An ultrathin sheet of Mo<sub>4</sub>TeSe<sub>2</sub>S<sub>5</sub> was studied in DFT (PBEsol) (remark: doubtful), where its CBM depth below vacuum equals 3.8 eV.